Simulation summary

With optPBE-vdW, we obtain for Ag1 Bi1 Ca2 S4 (space group P2/m, no. 10) a direction-averaged hole mass m_h (harmonic mean) of 0.574 m_e.
With hybrid DFT (HSE06), we obtain for Be2 S5 Zn3 (space group R3m, no. 160) a lattice parameter a of 3.677 Å, a c-axis length of 45.36 Å, a calculated density of 3.512 g/cm3, an average nearest-neighbor distance ⟨d_NN⟩ of 2.208 Å, a d_min(Be–first shell) of 2.083 Å and a maximum first-shell Be–neighbour separation r_max of 2.217 Å.
Calculations on IrNi5 (space group P-62m) with hybrid DFT (HSE06) yield a calculated E_g of 0.00 eV.
Calculations on wurtzite cadmium(II) sulfide (space group P6₃mc, no. 186) (+1% axial strain along [11̄00] at fixed cross-section) with PBEsol+SOC yield a calculated E_g of 0.96 eV. In the lab, unstrained CdS (P63mc) shows a band gap of 2.4 eV (295 K).
Calculations on As1 Cr1 Zr1 (space group Pnma, no. 62) with MACE-MPA-0 (machine-learned potential) (remark: without LO-TO splitting) yield an ω_max(Γ) of 265 cm⁻¹.
Calculations on ordered In₀.₁₂₅Al₀.₈₇₅As₀.₈₇₅P₀.₁₂₅ (space group Cm, no. 8) (8 GPa) with r2SCANh yield a calculated lowest direct bandgap of 2.087 eV.
With DD-r2SCANH, we obtain for ordered Mg₀.₅Cd₀.₅Se (space group P4̄m2, no. 115) a calculated lowest direct bandgap of 2.829 eV.
With HSE12, we obtain for C1 La1 Os2 Zn2 (space group P4/mmm, no. 123) an incompressibility of 177 GPa.